Simulation summary

* gas-phase dissociation GaH(OtBu) → Ga(OtBu) + H: B2GP-PLYP-D3(BJ)//ωB97X-D3(BJ) (remark: not checked against measurements) bond dissociation energy D_0 0.99 eV
* amorphous oxide with a metal composition of In:Ga:Zn = 2:2:1, O atom (bonded to 2 In and 1 Ga; 3.54 Å from the defect) at interstitial H (charge -1; as a hydroxyl; nearest metals In at 2.5 Å, Zn at 2.5 Å, In at 2.9 Å, Zn at 3.0 Å and In at 3.2 Å): LAK on r2SCAN geometries (remark: such values missed their lab check; a learned potential made the glass; metals trap two of the electrons, and in HSE06 such forms are almost never as stable as charge +1; includes a lasting rearrangement of the glass) NQCC C_Q for ¹⁷O 5.00 MHz
* Os [P63/mmc], dissolved Ru: RPBE on r2SCAN geometries (remark: the same calculation in r2SCAN missed its lab check on differences between solutes) equilibrium activation energy for diffusion by the vacancy mechanism, relative to its most stable site 6.04 eV
* IrAl [#221], randomly distributed substitutional Cl on Ir sites, 2.8 per 100 lattice sites, or 6% of the Ir sites, atoms at rest, averaged over directions: r2SCAN + Kubo-Greenwood on PBEsol geometries (remark: not checked against measurements; the extrapolation to zero broadening is over 20% unsure; spin-orbit coupling, which is left out, would probably raise it; many defects may have changed form on relaxing) residual electrical resistivity 79.4 micro-ohm cm, ρ_res/c (c = defect concentration) 28 μΩ cm per % of sites
* the reaction cyclo[CH(SiI)CHCHCHCH]* → (Cp)* + SiI* on Ni-terminated δ-Ni2Si(100) (axes b < a < c): RPBE//rev-vdW-DF2 (remark: not checked against measurements; a bond is so stretched that an adsorbate may be little more than its pieces) reaction energy for separately adsorbed reactants and products 0.00 eV
* ordered Hf0.5Zr0.5O2 [#4], B interstitial, an ordered alloy, in the growth that favours it most, with chemical potentials relative to the elements of -0.18 eV for B: r2SCAN with HSE06 band edges (remark: a lower state may be missing; not checked against measurements) defect formation energy ΔHD,q (q = +3, EF = EV) -7.92 eV, defect formation energy ΔHD,q (q = +2, EF = EV) -3.63 eV, defect formation energy ΔHD,q (q = +1, EF = EV) 0.20 eV, defect formation energy ΔHD,q (q = 0, EF = EV) 4.47 eV, defect formation energy ΔHD,q (q = -1, EF = EV) 8.39 eV, formation energy with the Fermi level at midgap 0.64 eV
* diamond (C), Pt substitutional, charge -1, 3 unpaired electrons, no free-carrier scattering, 1e20 defects/cm³: PBEsol (partly with r2SCAN force constants) + T-matrix and Boltzmann transport (remark: the same calculation in r2SCAN missed its lab check on dopants that give free carriers; leaves out scattering by the defect's spin or reorientation; from a small supercell, whose images affect the defect strongly) phonon thermal conductivity at room temperature with mean free paths limited to 20 nm by boundary scattering 63.4 W/m-K, phonon thermal conductivity at room temperature with mean free paths limited to 100 nm by boundary scattering 171 W/m-K, phonon thermal conductivity at room temperature with mean free paths limited to 1000 nm by boundary scattering 317 W/m-K
* gaseous Ti(OtBu)2⁺, cation of: bis(tert-butoxo)titanium: ωB97M-V//ωB97X-D3(BJ) ground-state multiplicity 2
* gas-phase reaction between NbI5 and SiH3 yielding NbI4 and SiH3I by abstraction: ωB97X-D3(BJ) change in entropy from reactants to products at 298 K and 1 bar 13.7 J/(mol K), ΔZPE_rxn 9.4 kJ/mol
* H/Rh(111) with 16.1 H atoms nm⁻² adsorbed on the originally clean surface, 0.75 nm² cell: r2SCAN+rVV10 (remark: r2SCAN+rVV10's magnetism here may be an artefact) average net charge from Bader analysis per added H atom in the fcc hollow position, coordinated by 3 Rh -0.15 e, average bond distance r(H–Rh) at the fcc adsorption site (added H coordinated by 3 Rh) 1.827 Å
* the gas-phase ion-pair formation e⁻ + MnBr(CO)3 → Mn(CO)3⁺ + Br⁻ + e⁻: PBE0-D3(BJ)//ωB97X-D3(BJ) (remark: not checked against measurements) reaction threshold energy from thermochemistry at 0 K 6.78 eV
* cyclo-CH(SiI2)CHCHCHCH adsorbed on the Co/Si-terminated CoSi(100) surface: optB88-vdW//rev-vdW-DF2 (remark: the same calculation in rev-vdW-DF2 missed its lab check; a bond is so stretched that an adsorbate may be little more than its pieces) ΔE_form (ref. HI(g), SiH4(g), CH4(g), H2(g)) 1.23 eV